Computed values

r2SCAN+U gives Ac2CoRhO6 in R-3 (remark: the magnetic order is undecided) a net moment of 0.40 μB per atom.

r2SCAN gives LiPdCuSi in F-43m a net moment of 0.00 μB per atom.

r2SCAN+D4 gives AgHg2PBr2 in I-42d a net moment of 0.00 μB per atom.

r2SCAN+U+rVV10 predicts that CsMnBr4 in P4/mbm has a net moment of 0.00 μB per atom.

r2SCAN predicts that Na2PtP in R3m has a net moment of 0.00 μB per atom.

r2SCAN gives CaCd2 in Fd-3m a net moment of 0.00 μB per atom.

r2SCAN predicts that HgTl4P2 in R-3m has a net moment of 0.00 μB per atom.

r2SCAN gives Li3Pd2ZnSi2 in R3m a net moment of 0.00 μB per atom.

r2SCAN gives Sc3AsS2 in Immm a net moment of 0.00 μB per atom.

r2SCAN+rVV10 predicts that K3Tl3Pb2 in R-3m has a net moment of 0.00 μB per atom.

r2SCAN+rVV10 predicts that Mo3Tc2 in R-3m has a net moment of 0.00 μB per atom.

r2SCAN+rVV10 gives NaCuSe in P6_3/mmc a net moment of 0.00 μB per atom.

r2SCAN+rVV10 predicts that Zn2(NH2)Br3 in Pc has a net moment of 0.00 μB per atom.

r2SCAN gives Zr6FeSe2 in P-62m a net moment of 0.12 μB per atom.

PBEsol predicts that BaCo2P2 in I4/mmm (remark: the magnetic order is undecided) has a net moment of 0.10 μB per atom.

r2SCAN predicts that Ac3BeAlS7 in P6_3 has a net moment of 0.00 μB per atom.

PBEsol predicts that CaPdAlSi in Cmcm has a net moment of 0.00 μB per atom.

r2SCAN+U gives ScWO4 in Cmmm a net moment of 0.00 μB per atom.

HSE06 gives CaGaAlO4 in P1 a net moment of 0.00 μB per atom.

r2SCAN predicts that Cs2Li2ZrPo4 in C2/m has a net moment of 0.00 μB per atom.

r2SCAN+rVV10 predicts that LuBr2 in P-3m1 has a net moment of 0.00 μB per atom.

r2SCAN+rVV10 gives CsZrIBr6 in P-1 a net moment of 0.00 μB per atom.

r2SCAN gives Au5Cd in R32 a net moment of 0.00 μB per atom.

r2SCAN+rVV10 gives ZrSn in F-43m a net moment of 0.00 μB per atom.